Simulation summary

With LDA on r2SCAN+rVV10 geometries, we obtain for polar o-phase (Pca21) Hf0.5Zr0.5O2(001) with RuAl(110) top and bottom contacts shorted together (8 cation planes thick, ordered alloy, CsCl-type RuAl strained to fit the film, abrupt single-domain model, polarization counted from cubic fluorite, with 1 O removed for each outermost cation at its top interface, polarized away from the top interface) (remark: not checked against measurements; includes any change in the interface's reconstruction) a formation energy of the O-deficient interface from the stoichiometric one, referenced to O2 at 0 K without correction of 4.09 eV per O removed.